| crystal | space group | system | method | average outward relaxation of the first-neighbor shell around the defect [Å] | maximum host-atom displacement [Å] |
|---|---|---|---|---|---|
| SnSiS$_2$Se$_2$ | Pm, No. 6 | neutral vacancy on the S sublattice (next to 1 Si and 2 Sn), 24-atom cell | PBE+D3(BJ) | 0.041 | 0.709 |
| CdZnO$_2$ | P3m1, No. 156 | neutral vacancy on the Cd sublattice (site 3 of 3), 36-atom cell | PBEsol | 0.087 | 0.183 |
| lithium thiogallate | R3m, No. 160 | neutral vacancy on the Li sublattice, 28-atom cell | PBE | -0.155 | 0.216 |
| Al4B2As3Sb3 | P3m1 | neutral As vacancy (next to 1 Al and 3 B), 36-atom cell | PBEsol | 0.216 | 1.093 |
| PtNiSi | I$\bar{4}$m2, No. 119 | neutral vacancy on the Ni sublattice, 24-atom cell | PBE | -0.037 | 0.037 |
| Ti3NbN4 | P4/mmm | neutral N vacancy (next to 1 Nb and 5 Ti), 32-atom cell | PBE | 0.044 | 0.070 |
| K$_3$NdP$_2$O$_8$ | P2$_1$/m, No. 11 | neutral vacancy on the O sublattice (site 3 of 6), 28-atom cell | PBEsol | -0.189 | 0.189 |
| Cd$_5$STe$_4$ | Cm, No. 8 | neutral vacancy on the Cd sublattice (site 4 of 5), 30-atom cell | r2SCAN | -0.257 | 0.263 |